DFT results

formula & system & functional & remark & binding energy Eb of the zirconium 3d5/2 level with respect to the vacuum level of the surface without adsorbates (calibrated to one measured line) [eV] \\
\hline
hydroxylated monoclinic ZrO₂(-111) surface (4.5 bridging OH/nm²) & surface Zr atom (bonded to 6 O, and to N of the adsorbate; 1.2 Å below the adsorbate-free surface's top heavy atom) beside the adsorbed product of the step O-Hf(C5H5)(NMe2)2* + H2O → O-Hf(C5H5)(NMe2)(OH)* + HNMe2 (earlier: HfCp(NMe2)3 binds at O-H and loses NMe2 as HNMe2), surface concentration Γ = 0.75 nm⁻² & PBEsol ΔSCF on r2SCAN+rVV10 geometries & its lab check passed, but had no case like this; its calibration, in a metal, may not carry over; the product may have lower forms; less sure for a transition metal in a compound & 185.95 \\